GGA-PBEsol predicts that CdHg2SeTe2 [P3m1] has a bulk modulus B0 of 45 GPa.
r²SCAN-L gives Ni3Pt2Co2 [Cmmm] a net spin moment of 0.94 μB/atom.
EAM (force field) gives Ni2Ag2Cu3Al3 [Cm] a lowest zone-centre optic mode frequency (negative when imaginary) of 67.61 cm-1.
GGA-PBEsol predicts that ordered CdS0.25Se0.5Te0.25 [R3m] has an E_f of -0.43 eV/atom.
DFT-LDA gives WMnP2 [P63/mmc] a bulk modulus B0 of 230 GPa.
GGA-PBEsol gives Li3AsS3Te [R3m] a lowest zone-centre optic mode frequency (negative when imaginary) of 56.27 cm-1.
GFN1-xTB (tight binding) predicts that InAl3P3As [P3m1] (on the lattice of GaAl3P3As) has a VRH shear modulus G of 26.88 GPa, a polycrystalline Young's modulus (Hill) of 72.73 GPa, an elastic tensor component C11 of 122.8 GPa, an elastic tensor component C12 of 70.42 GPa, an elastic tensor component C13 of 52.95 GPa and an elastic tensor component C33 of 142.6 GPa.
r²SCAN gives Hf2GeSiO8 [I-4] an E_f of -3.18 eV/atom.
PET-OMat-S (machine-learned potential) gives LiNbS2 [P-6m2] an E_f of -1.29 eV/atom.
PBEsol+D3 gives Ga2B4As3Sb3 [P3m1] (remark: doubtful: the gap is so narrow that the bands may be inverted) an electron effective mass of 0.15 m_e.
GGA-PBEsol predicts that PtCo2TiSi5 [P3m1] has an E_f of -0.62 eV/atom.
GGA-PBEsol gives XA-type CoFe2Si (+3% biaxial strain in the (001) plane) a ρ of 7.601 g/cm3, an average nearest-neighbor distance of 2.418 Å, a minimum first-shell coordination distance d_min of Co of 2.418 Å, a distance from cobalt to the furthest atom in its first coordination sphere of 2.418 Å and an out-of-plane strain ε⊥ for the (001) orientation of -3.339 %.
r²SCAN predicts that V2PtPdGa2 [P-6m2] (remark: not the ground state; doubtful) has an E_f of -0.43 eV/atom.
PBEsol+DMFT predicts that NiFe2B2 [P4/mbm] has a largest long-lived d-shell local moment in the paramagnetic state of 0.798 Bohr magnetons, a highest instantaneous on-site magnetic moment of the d electrons of 1.886 Bohr magnetons and a m*/m_band of 2.051.
MACE-MPA-0 (machine-learned potential) gives Pd3TiSiGe [P-6m2] (remark: without LO-TO splitting) a highest Γ-point phonon frequency of 228 cm-1.
GGA-PBEsol gives Sb2Te3 [R-3c] (+1% uniaxial strain along [1-100]) an elastic strain energy of -1.437 meV atom⁻¹ and a tension-positive uniaxial stress of 0.001 GPa.